First-principles data

* InGaO3 II: HSE06 calculated electronic band gap 3.28 eV; vs experiment: InGaO3 (β-Ga2O3 type, C2/m): band gap 3.3 eV (approximate)
* orthorhombic AgCu2PS4 (Pmn2_1): HSE06 calculated electronic band gap 2.44 eV